First-principles data

At the r2SCAN+rVV10 level, Pb2SnS3 (Immm, No. 71) (remark: doubtful: the gap is so narrow that the bands may be crossed or inverted) shows a theoretical bandgap energy of 0.1 eV.